First-principles data

Task: estimate the strained cells' stresses (r2SCAN) result for chalcopyrite MgSnAs2 (temperature: 900, bands: hse06, carriers: electrons, doping: 19).
Answer: longitudinal elastic stiffness given to AMSET 87 GPa

Task: estimate the HSE06 result for monoclinic ScOF (space group P21/c).
Answer: theoretical minimum vertical gap between the valence and conduction bands 6.59 eV, mass per unit volume 3.86 g/cm3 and energy relative to competing phases -11 meV atom⁻¹

Q: What does r2SCAN give for Ti5Al3N (space group P6_3/mcm)?
A: The formation energy from the elements is -0.70 eV/atom.

Task: estimate the r2SCAN result for CsCl-type RuGa.
Answer: theoretical band-gap energy 0.00 eV

Task: estimate the r2SCAN result for Ta4Ga2C (space group C2/m).
Answer: cell volume per atom 15.7 Å3/atom

Task: estimate the r2SCAN result for the (201) surface of cubic NiP2 (space group Pa-3) (no spin).
Answer: surface energy σ 1.50 J m⁻²

Q: What does r2SCAN give for Sc4CoRu3 (space group I4/mmm)?
A: The mass per unit volume is 6.95 g/cm3, the energy relative to competing phases is 8 meV atom⁻¹, the cohesive energy per atom is 5.47 eV/atom and the N(EF) is 0.65 per eV per atom.

Task: estimate the r2SCAN+U result for Li4CrSbO6 (space group C2).
Answer: net magnetic moment μ 0.00 μB per atom

Q: What does r2SCAN give for BaPd3Sn (space group Imma)?
A: The net magnetic moment μ is 0.00 μB per atom.

Q: What does r2SCAN give for Ba5As3 (space group P6_3/mcm)?
A: The mass per unit volume is 5.01 g/cm3, the energy relative to competing phases is -2 meV atom⁻¹ and the cohesive energy per atom is 3.62 eV/atom.

Task: estimate the linear response in r2SCAN result for CaRuB (space group P4/nmm).
Answer: electron-phonon mass enhancement parameter λ 0.37

Task: estimate the HSE06 result for InAlN2 (space group P3m1).
Answer: cell volume per atom 12.8 Å3/atom

Q: What does r2SCAN give for Ni5B2 (space group C2/c)?
A: The shear modulus of elasticity is 86 GPa and the E is 232 GPa.

Q: What does Boltzmann equation in the hybrid HSE06 give for Ba2MnO3 (space group C2/c) (temperature: 300) (remark: without scattering by spins)?
A: The average κL at 300 K (HSE06, BTE) is 1.69 W/mK, the κL along the lowest-κ direction at 300 K (HSE06, BTE) is 1.54 W/mK and the κL anisotropy (max/min) at 300 K from the HSE06 phonon BTE is 1.23.

Task: estimate the r2SCAN result for Sr3In11 (space group Immm).
Answer: intrinsic resistivity at 300 K 38.4 micro-ohm cm

Task: estimate the r2SCAN result for K2MgO2 (space group Ibam).
Answer: mass per unit volume 2.65 g/cm3, energy relative to competing phases 11 meV atom⁻¹ and cohesive energy per atom 3.71 eV/atom

Task: estimate the HSE06 result for LiNbO3-type FeInO3.
Answer: theoretical band-gap energy 3.62 eV

Q: What does r2SCAN give for Ni2Pa3B2N3 (space group I4/mmm)?
A: The mass per unit volume is 11.73 g/cm3, the energy relative to competing phases is 9 meV atom⁻¹, the cohesive energy per atom is 6.76 eV/atom and the N(EF) is 0.46 per eV per atom.

Task: estimate the PBEsol result for a (102)-oriented surface of MoCoB2 (space group Pnma) (no spin).
Answer: work function Φ 4.16 eV

Q: What does r2SCAN give for Fe5Si (space group P-3m1)?
A: The ratio of the two largest principal plasma energies (smaller/larger) is 1, the solar absorptance of a flat surface is 39 %, the luminous transmittance in daylight (10 nm film) is 29 %, the plasmonic quality factor −ε1/ε2 at 633 nm is 0.38, the power reflection coefficient at 633 nm is 61 % and the absolute reflectance anisotropy between polarizations at 633 nm is 2 points.

Task: estimate the r2SCAN result for SmAlH6 (space group R-3m).
Answer: r2SCAN high-frequency relative permittivity 6.15

Task: estimate the r2SCAN result for Th3Hg2C (space group Pmmn).
Answer: net magnetic moment μ 0.00 μB per atom

Q: What does HSE06 give for KBrO4 (space group I41/a)?
A: The theoretical minimum vertical gap between the valence and conduction bands is 5.86 eV, the mass per unit volume is 2.96 g/cm3 and the energy relative to competing phases is 319 meV atom⁻¹.

Task: estimate the Boltzmann equation in r2SCAN+rVV10 result for ordered Sn0.5Ge0.5Te (space group Pm).
Answer: r2SCAN BTE coherent share of κ_lat at 300 K 3.65 %, ratio of maximum to minimum directional lattice thermal conductivity at 300 K from the Boltzmann transport equation with the r2SCAN functional 1.41, lattice thermal conductivity along the least conductive direction at 300 K (BTE, r2SCAN) 2.08 W/mK, average phonon linewidth-to-frequency ratio at 300 K from the Boltzmann transport equation with r2SCAN 2.44 % and κl,avg (300 K, phonon BTE, r2SCAN) 2.44 W/mK

Task: estimate the DD-RSH-CAM with spin-orbit coupling result for AgCuZnSiTe4 (space group I-4).
Answer: theoretical excess of the smallest direct bandgap over the fundamental bandgap at the DD-RSH-CAM level 0.04 eV

Q: What does vdW-DF-cx give for GeAs2Se4 (space group R-3m)?
A: The formation energy from the elements is -0.16 eV/atom.

Task: estimate the an optimally tuned hybrid result for Nd2Sn2O7 (space group Fd-3m) (remark: 4f levels left out).
Answer: theoretical band-gap energy 5.13 eV
Experiment gives it a band gap of 3.5 eV (pyrochlore).

Task: estimate the r2SCAN, from the optical spectrum result for Ba6Ti7Ta9O42 (space group P3) (wavelength: 633, thickness: 10).
Answer: conduction-electron plasma energy 1.02 eV

Task: estimate the r2SCAN result for Ta2W (space group I4/mmm) (no spin).
Answer: compression modulus 236 GPa

Q: What does r2SCAN+rVV10 give for a (110)-oriented surface of chalcopyrite ZnGeSb2?
A: The IP is 4.75 eV.

Task: estimate the r2SCAN result for Sc2ZnGe2 (space group P4/mbm).
Answer: formation energy from the elements -0.71 eV/atom

Q: What does HSE06 give for Na2S (space group Pnma)?
A: The theoretical minimum vertical gap between the valence and conduction bands is 3.21 eV.